Simulation summary

- L12 Fe3Pd(111) surface in Pm-3m, thickness t = 4.3 Å: DFT-PBE mean density of states in a window of roughly ±0.2 eV centred on E_F 1.354 states/eV per atom, spin polarization P close to the Fermi level -66.19 %, highest spin magnetic moment among all atomic sites 2.954 Bohr magnetons
- ε-Ti2N in P42/mnm, (100) surface, 12.4 Å film: DFT-PBE mean density of states in a window of roughly ±0.2 eV centred on E_F 0.898 states/eV per atom
- Ni3S2(0001) surface in R32, thickness t = 9.3 Å: DFT (r2SCAN) mean density of states in a window of roughly ±0.2 eV centred on E_F 0.790 states/eV per atom
- CsCl-type LaZn: PW91 mean density of states in a window of roughly ±0.2 eV centred on E_F 1.072 states/eV per atom, average v_F 4.037 10⁵ m/s
- AgGaSeTe in Cm, (010) surface, 4.0 Å film: DFT-PBEsol (remark: doubtful: the cells may differ in a second way, such as a distortion that only some of them made, so their differences needn't come from the stated change) mean density of states in a window of roughly ±0.2 eV centred on E_F 0.248 states/eV per atom
- rock-salt ScBi(001) surface in Fm-3m, thickness t = 18.0 Å: DFT-PBE mean density of states in a window of roughly ±0.2 eV centred on E_F 0.195 states/eV per atom
- TiWSi4 in F222: DFT-PBE mean density of states in a window of roughly ±0.2 eV centred on E_F 0.317 states/eV per atom
- TiCoSi in P-62m, (10-10) surface, 10.4 Å film: DFT-PBE mean density of states in a window of roughly ±0.2 eV centred on E_F 1.040 states/eV per atom